First-principles data

ZrAuGa (space group No. 187), r2SCAN structure by HSE06 + Boltzmann transport with a constant mean free path (remark: the same calculation in r2SCAN missed its lab check; the mean Hall coefficient's sign depends on the scattering that is assumed) => ordinary weak-field Hall coefficient at 295 K (negative if electron-like) (field along a) -25.8 ×10⁻¹⁰ m³/C, ordinary weak-field Hall coefficient at 295 K (negative if electron-like) (field along c) 27.3 ×10⁻¹⁰ m³/C, ordinary weak-field Hall coefficient at 295 K (negative if electron-like) (averaged over directions) -8.13 ×10⁻¹⁰ m³/C
SrAu₂Si₂ (space group No. 139), r2SCAN structure by PBEsol + Boltzmann transport with a constant mean free path (remark: the same calculation in r2SCAN missed its lab check) => ordinary weak-field Hall coefficient at 295 K (negative if electron-like) (field along a) 0.562 ×10⁻¹⁰ m³/C, ordinary weak-field Hall coefficient at 295 K (negative if electron-like) (field along c) -1.43 ×10⁻¹⁰ m³/C, ordinary weak-field Hall coefficient at 295 K (negative if electron-like) (averaged over directions) -0.103 ×10⁻¹⁰ m³/C
Hg3Tl (space group Pm-3m), r2SCAN structure by LAK + Boltzmann transport with a constant mean free path (remark: the same calculation in r2SCAN missed its lab check) => ordinary weak-field Hall coefficient at 295 K (negative if electron-like) -6.31 ×10⁻¹⁰ m³/C
Lu₃Ni₇B₂ (space group No. 194), r2SCAN structure by LAK + Boltzmann transport with a constant mean free path (remark: the same calculation in r2SCAN missed its lab check) => ordinary weak-field Hall coefficient at 295 K (negative if electron-like) (field along a) -3.63 ×10⁻¹⁰ m³/C, ordinary weak-field Hall coefficient at 295 K (negative if electron-like) (field along c) 0.895 ×10⁻¹⁰ m³/C, ordinary weak-field Hall coefficient at 295 K (negative if electron-like) (averaged over directions) -2.12 ×10⁻¹⁰ m³/C
In₄PbBi₃ (space group No. 140), r2SCAN structure by r²SCAN + Boltzmann transport with a constant relaxation time (remark: this method missed its lab check on Hall coefficients for a constant mean free path; without dispersion, so weakly bound layers or chains may lie too far apart; so anisotropic that a polycrystal's value can lie far from the mean) => ordinary weak-field Hall coefficient at 295 K (negative if electron-like) (field along a) 12.1 ×10⁻¹⁰ m³/C, ordinary weak-field Hall coefficient at 295 K (negative if electron-like) (field along c) 6.02 ×10⁻¹⁰ m³/C, ordinary weak-field Hall coefficient at 295 K (negative if electron-like) (averaged over directions) 10.1 ×10⁻¹⁰ m³/C
RbGa7 (space group R-3m), r2SCAN structure by HSE06 + Boltzmann transport with a constant mean free path (remark: the same calculation in r2SCAN missed its lab check; a component's sign depends on the scattering that is assumed; so anisotropic that a polycrystal's value can lie far from the mean) => ordinary weak-field Hall coefficient at 295 K (negative if electron-like) (field along a) -59.6 ×10⁻¹⁰ m³/C, ordinary weak-field Hall coefficient at 295 K (negative if electron-like) (field along c) -26.1 ×10⁻¹⁰ m³/C, ordinary weak-field Hall coefficient at 295 K (negative if electron-like) (averaged over directions) -48.4 ×10⁻¹⁰ m³/C
Ca₆Ag₁₆N (space group No. 229), r2SCAN structure by r²SCAN + SOC + Boltzmann transport with a constant mean free path (remark: the same calculation in r2SCAN missed its lab check; the mean Hall coefficient's sign depends on the scattering that is assumed) => ordinary weak-field Hall coefficient at 295 K (negative if electron-like) 11.9 ×10⁻¹⁰ m³/C
ZrCo₂Si₂ (space group No. 139), r2SCAN structure by r²SCAN + SOC + Boltzmann transport with a constant relaxation time (remark: the same calculation in r2SCAN missed its lab check on Hall coefficients for a constant mean free path) => ordinary weak-field Hall coefficient at 295 K (negative if electron-like) (field along a) 1.34 ×10⁻¹⁰ m³/C, ordinary weak-field Hall coefficient at 295 K (negative if electron-like) (field along c) 1.54 ×10⁻¹⁰ m³/C, ordinary weak-field Hall coefficient at 295 K (negative if electron-like) (averaged over directions) 1.40 ×10⁻¹⁰ m³/C